Simulation summary

We ran r2SCAN on Ir3Ga2ScFe6O18 in P-31m and found that its net magnetic moment is 0.00 μB per atom.
When CrNbP3 in P4/nmm is calculated with r2SCAN+rVV10, the net magnetic moment is 0.00 μB per atom.
We ran r2SCAN on In3B4 in C2/m and found that its volume is 15.8 Å³ per atom.
When AlLaGe3 in R-3m is calculated with r2SCAN, the volume is 23.8 Å³ per atom.
We ran r2SCAN on ordered Mg0.5Zn0.5S in Pnma and found that its density is 3.46 g/cm³ and its cohesive energy is 3.45 eV/atom.
When Mn4TaTi in P6_3mc is calculated with PBEsol, the density is 10.00 g/cm³, the energy above competing phases is -1 meV/atom and the states at Fermi level is 1.60 per eV per atom.
When MoMn2F7 in P2_1 is calculated with r2SCAN+U, the volume is 14.1 Å³ per atom.
We ran r2SCAN on Y2Si in P4/nmm and found that its net magnetic moment is 0.00 μB per atom.
When CoSbO2(PO4) in P21/c is calculated with r2SCAN+U+rVV10, the volume is 11.3 Å³ per atom.
When Pd3Ca2Ge in R-3m is calculated with r2SCAN, the bulk modulus is 99 GPa.
When InGeO in C2/c is calculated with r2SCAN, the volume is 20.2 Å³ per atom.
We ran r2SCAN+rVV10 on TaCN3 in C2/m and found that its volume is 13.3 Å³ per atom.